Calculated properties

## Al1 Co2 Ir2 Ti2 Zn1 [P-4m2]
optPBE-vdW results
density of electronic states g(E) within roughly 0.4 eV on either side of the Fermi level: 0.449 states/eV per atom
spin polarization around the Fermi energy: 43.33 %
largest single-site spin moment (m_max): 0.590 Bohr magnetons

## D022 NbAl3 [I4/mmm]
r2SCAN meta-GGA results
density of electronic states g(E) within roughly 0.4 eV on either side of the Fermi level: 0.161 states/eV per atom

## Ni-Ag-Cu-Sn compound Ni8AgCu4Sn3 [Pmmm]
HISS results
density of electronic states g(E) within roughly 0.4 eV on either side of the Fermi level: 0.259 states/eV per atom

## NaCl-type indium monotelluride, arsenic incorporated on the indium sublattice (As_In), 3.7% As-doped
DFT (PBEsol) results
remark: doubtful
density of electronic states g(E) within roughly 0.4 eV on either side of the Fermi level: 0.473 states/eV per atom

## platinum silver sulfide Pt2AgS4 [I41/amd], bromine incorporated on the sulfur sublattice (Br_S), substitution level 1/16
rev-vdW-DF2 results
density of electronic states g(E) within roughly 0.4 eV on either side of the Fermi level: 0.427 states/eV per atom

## ruthenium boride Ru2B3 [P63/mmc], chlorine incorporated on the boron sublattice (Cl_B) (6-fold site), substitution level 1/24
r²SCAN+SOC results
density of electronic states g(E) within roughly 0.4 eV on either side of the Fermi level: 0.338 states/eV per atom

## Ba-Pd-Ag-In compound Ba2Pd3AgIn4 [C222], cadmium incorporated on the indium sublattice (Cd_In) (site 2 of 3), substitution level 1/12
DFT (PBEsol) results
density of electronic states g(E) within roughly 0.4 eV on either side of the Fermi level: 0.577 states/eV per atom

## Sr-La compound SrLa4 [I4/mmm], tantalum incorporated on the strontium sublattice (Ta_Sr), substitution level 1/5
HSE06 hybrid DFT results
density of electronic states g(E) within roughly 0.4 eV on either side of the Fermi level: 1.218 states/eV per atom